Simulation summary

compound; symmetry; system; measured; functional; remark; result
NiCo2W2TaB3; P21/c, #14; -; -; DFT-r2SCAN; -; atomic volume 10.3 Å^3/atom
SiTeSe; Cc, #9; -; -; r²SCAN+rVV10; -; atomic volume 29.5 Å^3/atom
Sn2HfY2Pb6Te13; P-1, #2; -; -; r²SCAN+rVV10; -; bulk modulus B 33 GPa
La7In3O2; Cmmm; -; -; a learned potential, harmonic, on a structure that the potential relaxed and DFT didn't; -; "lowest Γ-point optical phonon frequency from a machine-learned potential (negative if imaginary) 38 cm-1; highest zone-centre mode wavenumber from an ML force field neglecting LO/TO splitting 367 cm-1; lowest vibrational wavenumber among modes that double the unit cell (machine-learned force field, negative when imaginary) 9 cm-1; imaginary soft-mode frequency from an ML potential (most negative value, 0 if none) 0 cm-1; highest phonon wavenumber calculated with a machine-learning force field 382 cm-1; MLIP-predicted mean phonon wavenumber 133 cm-1"
orthorhombic Mo3Lu2O12; -; -; -; DFT-r2SCAN; -; bulk modulus B 31 GPa
magnesium beryllium sulfide MgBe2S3; Cc, #9; -; -; DFT-r2SCAN; -; bulk modulus B 82 GPa
magnesium cadmium hafnium sulfide MgCdHfS4; Imma, #74; -; -; DD-RSH-CAM with spin-orbit coupling; -; calculated electronic band gap 2.20 eV
Ba3PO2N2H; Pnma, #62; -; -; DFT-HSE06; -; calculated electronic band gap 3.75 eV
Bi2AsS2; C2/m, #12; -; -; rev-vdW-DF2; -; calculated electronic band gap 0.20 eV
Pt3Mo8Ti11Sc2B24; Pmmm, #47; -; -; DFT-PBEsol; -; bulk modulus B 255 GPa
tin tantalum oxide SnTa4O11; P6322, #182; -; -; DFT-HSE06; -; "calculated smallest direct band-gap energy Eg,dir 3.34 eV; bandgap calculated with spin–orbit coupling (SOC) 3.22 eV"
Na3LaO6; P1, #1; (010) surface; -; DFT-r2SCAN; may be polar; surface formation energy 0.63 J m⁻²
chromium vanadium fluoride CrV5F24; P-1, #2; (01-2) surface; -; HSE06, as a correction to r²SCAN+rVV10; -; "ionization energy (HSE06) 10.50 eV; E_vac − E_CBM (HSE06, most stable face) 7.75 eV"
Nb2MoIn intermetallic; P4/nmm, #129; -; -; DFT-r2SCAN; -; heat of formation -0.02 eV atom⁻¹
2H-WS2; -; -; density = 7.5 g/cm³ (C7), cohesive energy = 5.71 eV per atom (heats of formation); r²SCAN+rVV10; -; "density 7.58 g cm⁻³; energy relative to the most stable decomposition products -916 meV atom⁻¹; cohesive energy of the solid 5.77 eV atom⁻¹"
vanadium manganese arsenide V2Mn3As3; P63/mcm, #193; -; -; r²SCAN+rVV10; -; heat of formation -0.39 eV atom⁻¹
Tc3Ge; P42/mnm; -; -; DFT-PBEsol; -; heat of formation -0.13 eV atom⁻¹
nickel titanium oxide NiTi2O5; Cmcm, #63; -; -; r²SCAN+U; -; calculated electronic band gap 2.52 eV
Sc3Zr3Ni2 intermetallic; Amm2, #38; -; -; DFT-r2SCAN; -; bulk modulus B 86 GPa
TiSi39C40; Pm, #6; -; -; DFT-r2SCAN; -; bulk modulus B 226 GPa
lead oxide Pb2O3; P21/c, #14; -; -; HSE06 with spin-orbit coupling; -; calculated electronic band gap 1.83 eV
Zr4K2O3N3; P-3m1, #164; -; -; DFT-r2SCAN; -; bulk modulus B 142 GPa
cadmium beryllium selenide CdBe3Se4; P21, #4; -; -; r²SCAN+rVV10; -; heat of formation -0.86 eV atom⁻¹
Lu2ZnSe4; Pnma; -; -; r²SCAN+rVV10; -; calculated smallest direct band-gap energy Eg,dir 2.10 eV